Simulation summary

Compound; Symmetry; Case; Theory; Remark; Mean electron effective mass [electron masses]
Sn3Si5; P-43m, No. 215; -; DFT (PBE); -; 0.17
Ge3Si7; Imm2; -; DFT (PBE); -; 0.26
SiGe5N8; Pm, No. 6; (001) biaxial strain, ε = +3%; PBEsol+D3(BJ); -; 0.26
VSeTe; -; sheet, +2% uniaxial strain along a shortest lattice vector; DFT (PBEsol); doubtful: the gap is so narrow that the bands may be inverted; 0.48